{"formula": "W (110), bare", "case": "reaction [C4H9S]* + ZrCp(NMe2)3 → NMe2* + [C4H9S]Zr(C5H5)(NMe2)2 (ZrCp(NMe2)3 = (cyclopentadienyl)tris(dimethylamido)zirconium) at a full inhibitor layer of butanethiol (bound by BuSH → C4H9S* + ½ H2; 6.1 per nm²), 1.48 nm² slab cell, gas phase at 10 Pa", "xc": "transition-state theory on r²SCAN+rVV10", "remark": "not checked against measurements; an inhibitor lifts off the surface, over an unknown barrier; from a constrained structure, not a true saddle; the final products' energy is unknown; with estimated vibrations", "common logarithm of the net per-site reaction rate in s⁻¹ at 150 °C, competition from other reactions ignored": -105.2, "common logarithm of the net per-site reaction rate in s⁻¹ at 250 °C, competition from other reactions ignored": -86.5, "common logarithm of the net per-site reaction rate in s⁻¹ at 350 °C, competition from other reactions ignored": -73.7}
{"formula": "bare TiN(100)", "case": "reaction Cu(dmap)2 → C10H23CuN2O2* + H* (by C-H scission, with the H going to the surface's N; Cu(dmap)2 = bis(1-dimethylamino-2-propoxo)copper), 1.78 nm² cell, gas at 10 Pa", "xc": "transition-state theory on r²SCAN+rVV10", "remark": "this method missed its lab check on sticking probabilities; the adsorbed molecule has a nearly broken bond; with estimated vibrations", "log10 of the first-order pre-exponential factor for reaction of the adsorbed species in s⁻¹ at 250 °C": 13.0, "base-10 logarithm of the unimolecular rate constant from the adsorbed state in s⁻¹ at 250 °C": 0.2}